Simulation summary

1. MgNi2SbO6 (space group R3), Pd substituting for Ni (site 2 of 2), 1 in 8: PBEsol energy of substitution 1.2 eV
2. hexagonal PtSn, substitutional Zn impurity at the Sn site (Zn_Sn), 1 in 24: r2SCAN energy of substitution 0.4 eV
3. Sr3Pd (space group Cmcm), Ba substituting for Sr (14-fold site), 1 in 18: SCAN+rVV10 (remark: doubtful: it includes the strain energy of another functional's geometry) energy of substitution 0.1 eV
4. orthorhombic Ba2Zn4AlSn3 intermetallic (space group C222, No. 21), substitutional Ni impurity at the Zn site (Ni_Zn) (site 2 of 3), 1 in 12: r2SCAN energy of substitution 0.5 eV
5. trigonal Ta4Al2CN (space group P-3m1, No. 164), substitutional S impurity at the N site (S_N), 1 in 4: WC (remark: doubtful: it includes the strain energy of another functional's geometry) energy of substitution 3.2 eV
6. tetragonal barium molybdate, substitutional Co impurity at the Mo site (Co_Mo), 1 in 4: r2SCAN+rVV10 energy of substitution 8.0 eV
7. stannite Cu2HgSiTe4, substitutional Ag impurity at the Si site (Ag_Si), 1 in 5: optB86b-vdW (remark: doubtful: it includes the strain energy of another functional's geometry) energy of substitution 0.7 eV
8. Ca2Mg3Ag (space group P63/mmc), Hg substituting for Ag, 1 in 6: MACE-MPA-0 (machine-learned potential) energy of substitution -0.4 eV
9. tetragonal Ba2Pt3AuGa4 intermetallic (space group P-4m2, No. 115), substitutional Al impurity at the Pt site (Al_Pt) (4-fold site), 1 in 12: N12 (remark: doubtful: it includes the strain energy of another functional's geometry) energy of substitution 0.9 eV
10. Mn5Si3-type Y5Si3, substitutional Nb impurity at the Si site (Nb_Si), 1 in 12: r2SCAN energy of substitution 3.8 eV
11. CdHgZn2Te4 (space group P-4m2), Sb substituting for Hg, 1 in 4: HSE06 (remark: doubtful: it includes the strain energy of another functional's geometry) energy of substitution 2.6 eV
12. cubic Co2FeAl intermetallic (space group Fm-3m, No. 225), substitutional W impurity at the Al site (W_Al), 1 in 8: r2SCAN+rVV10 energy of substitution 1.5 eV
13. trigonal lanthanum yttrium lutetium oxide La2Y2Lu2O9 (space group P-3m1, No. 164), substitutional Sc impurity at the Y site (Sc_Y), 1 in 6: HSE06 energy of substitution 0.5 eV
14. niobium oxide dibromide (NbOBr2), substitutional Sb impurity at the Nb site (Sb_Nb) in a sheet, 1 in 8: r2SCAN+SOC (remark: doubtful: it includes the strain energy of another functional's geometry) energy of substitution 4.5 eV
15. BaLu2O4 (space group I41/amd), S substituting for O, 1 in 16: PBEsol energy of substitution 2.5 eV
16. monoclinic In3AlP3Sb (space group Pm, No. 6), substitutional As impurity at the Sb site (As_Sb), 1 in 4: PBEsol energy of substitution -0.7 eV
17. Mg2HfCu9 (space group R-3m), Pt substituting for Cu (site 1 of 3), 1 in 36: BEEF-vdW (remark: doubtful: it includes the strain energy of another functional's geometry) energy of substitution -1.0 eV
18. A15 Nb3Sn (space group Pm-3n), Pt substituting for Sn, 1 in 8: PET-MAD-S 1.6 (machine-learned potential) energy of substitution -0.6 eV
19. monoclinic scandium indium aluminum nitride Sc2In3AlN6 (space group P2/m, No. 10), substitutional Pb impurity at the In site (Pb_In) (site 1 of 2), 1 in 6: r2SCAN energy of substitution 2.4 eV
20. Cu3AsS4 (space group P-43m), Nb substituting for Cu, 1 in 12: HSE06 (remark: doubtful: it includes the strain energy of another functional's geometry) energy of substitution -0.9 eV
21. rhombohedral Au8Al3 intermetallic (space group R-3c, No. 167), substitutional Pb impurity at the Al site (Pb_Al) (site 3 of 3), 1 in 12: vdW-DF-cx (remark: doubtful: it includes the strain energy of another functional's geometry) energy of substitution 2.2 eV
22. monoclinic Ta2NbW4 intermetallic (space group Cm, No. 8), substitutional Hf impurity at the Ta site (Hf_Ta) (8-fold site), 1 in 8: r2SCAN energy of substitution 0.7 eV
23. rhombohedral hafnium gallium nitride Hf2GaN (space group R-3m, No. 166), substitutional Ta impurity at the Hf site (Ta_Hf), 1 in 14: HSE06 (remark: doubtful: it includes the strain energy of another functional's geometry) energy of substitution 1.1 eV
24. hexagonal HfCu2Al intermetallic (space group P63/mmc, No. 194), substitutional Sn impurity at the Al site (Sn_Al), 1 in 8: PBEsol energy of substitution 0.3 eV